Computed values

bixbyite indium sesquioxide (space group #206), interstitial N atom, charge +2, spin 1/2, about C1 symmetry, nucleus: In with 6 O at 2.09 to 2.27 Å, 2.6 Å from the atom with the most spin
functional: HSE06
remark: the isotropic part lacks core polarization
¹¹⁵In isotropic hyperfine constant: 87.1 MHz
b(¹¹⁵In) (A∥ = a + 2b): 3.28 MHz